Within HSE06 on r²SCAN geometries, 4H-SiC (P63mc) with Te on 1.56% of the Si sites (7.6×10²⁰ cm⁻³) (periodic array of neutral dopants, site beside 4 C (hexagonal), at the undoped r2SCAN lattice, site symmetry 3m, no spin-orbit coupling) (remark: not checked against measurements; another form is close in energy, and other methods may prefer it; one dopant per cell can't show mixed charge states) is found to have a number of mobile carriers per dopant in the bands of the host of 0.00.